First-principles data

| crystal | space group | functional | volume [Å³ per atom] |
|---|---|---|---|
| Ti-Ta-Os compound TiTaOs8 | Pm | r²SCAN | 14.6 |